Calculated properties

Crystal	Symmetry	System	Functional	γ_surf [J/m²]
orthorhombic Al9Pt3Ca2 (0 0 1)	#63	-	DFT-r2SCAN	1.4
cubic NbTa (2 1 1)	#221	-	DFT-r2SCAN	2.7
hexagonal Tb2CTe (10-12)	#194	-	DFT-r2SCAN	0.9
orthorhombic BiHg3Cs (0 2 1)	#63	-	r²SCAN+rVV10	0.4
orthorhombic Au2SiO3 (1 1 0)	#63	-	DFT-r2SCAN	0.5
tetragonal GaCuTe2 (1 1 3)	#115	-	DFT-r2SCAN	0.4
orthorhombic ZnCd2Se2S (0 1 0)	#44	-	r²SCAN+rVV10	0.5
tetragonal La5SbTe4 (0 0 1)	#139	-	r²SCAN+rVV10	0.6
orthorhombic Ca7SiN6 (1 1 1)	#60	-	DFT-r2SCAN	1.2
hexagonal Sn3Hf5B (0001)	#193	-	DFT-r2SCAN	1.8
Th2Cu2Sn	P4/mbm	(111) surface	DFT-r2SCAN	1.3
orthorhombic BiSnK2 (1 1 0)	#57	-	DFT-r2SCAN	0.3
orthorhombic TiHf2N (1 0 0)	#65	-	DFT-r2SCAN	1.9
orthorhombic Mo3Ti3B4 (1 2 0)	#38	-	DFT-r2SCAN	3.3
ErCuSe2	P3m1	(11-20) surface	DFT-r2SCAN	0.7
Zr3Cu4Si2	P-62m	(10-10) surface	DFT-r2SCAN	2.2